DFT results

crystal	space group	theory	remark	formation energy from the elements [eV/atom]
MgScInGa	Pmmm	PBEsol	-	-0.43
Mg$_{3}$S$_{2}$Se	Immm, #71	PET-OMAD-S (machine-learned potential)	-	-1.41
SnGa$_{2}$MgN$_{4}$	Pmm2, #25	PBEsol	-	-0.46
HgSr$_{2}$O$_{2}$Br$_{2}$	C2/m, #12	r2SCAN	-	-2.22
GaPdRuZr	I$\bar{4}$m2, #119	PBEsol	-	-0.65
Ca$_{2}$Si$_{3}$GeO$_{10}$	P$\bar{1}$, #2	vdW-DF-cx	doubtful: it includes the strain energy of another functional's geometry	-2.87
KPbIrH6	P3m1	PET-OMAD-S (machine-learned potential)	-	-0.19
Hf$_{2}$ZrC$_{2}$	Immm, #71	r2SCAN+D3(BJ)	-	-0.92
HgCu$_{2}$SiS$_{4}$	I$\bar{4}$2m, #121	r2SCAN	-	-0.50
Al$_{2}$ScN$_{3}$	Imm2, #44	PET-OMat-S+D3(BJ) (machine-learned potential)	-	-1.54
Ir$_{2}$SrSi$_{2}$	I4/mmm, #139	PET-OMAD-S (machine-learned potential)	-	-0.89
Rb3PTe4	I-43m	SevenNet-l3i5 (machine-learned potential)	-	-0.63
TiCsFrCl$_{6}$	F$\bar{4}$3m, #216	PET-MAD-S 1.6 (machine-learned potential)	-	-2.18
ZrInAgTe$_{3}$	P2$_{1}$/m, #11	PET-MAD-S 1.6 (machine-learned potential)	-	-0.64
Pt$_{3}$HfMg$_{2}$	P4/mmm, #123	PBEsol	-	-0.89
Ga$_{4}$Co$_{2}$Fe	I4/mmm, #139	LDA	doubtful: it includes the strain energy of another functional's geometry	-0.30
Hf3Al4B2	R32	LAK	-	-0.25
BiAuO$_{4}$	I$\bar{4}$, #82	MACE-MPA-0 (machine-learned potential)	doubtful: it relaxed to a cell whose proportions differ from the given one's by over 8%	-0.48
AlB2-type Ga$_{2}$Ba	P6/mmm, #191	r2SCAN+SOC	-	-0.58
CaMg3	P63/mmc	HSE06	doubtful: it includes the strain energy of another functional's geometry	-0.04
Ti$_{5}$Te	C2/m, #12	HSE06	-	-0.26
Li$_{3}$Zn	I4/mmm, #139	HSE06	doubtful: it includes the strain energy of another functional's geometry	-0.08
CdAl4P4S	R3m	r2SCAN+D4	-	-0.76
Mn3CoB2	Fmm2	SevenNet-0 (machine-learned potential)	-	-0.38
Sn$_{2}$CaSrO$_{6}$	Amm2, #38	MACE-MPA-0 (machine-learned potential)	-	-2.34
pyrite-type zinc diselenide	Pa$\bar{3}$, #205	MS2	doubtful: it includes the strain energy of another functional's geometry	-0.34
In2Ga2N3As	P3m1	optB86b-vdW	-	-0.12
AuLa$_{2}$Ba	P4mm, #99	HSE06	-	-0.31
GaTiB	P$\bar{6}$m2, #187	optB88-vdW	-	-0.26
Hg$_{2}$SrGe$_{2}$	I4/mmm, #139	r2SCAN	-	-0.21
Y$_{3}$Si$_{2}$	R$\bar{3}$m, #166	r2SCAN+D3(BJ)	-	-0.44
Zr2AgSi	P4/mmm	PET-MAD-S 1.6 (machine-learned potential)	-	-0.34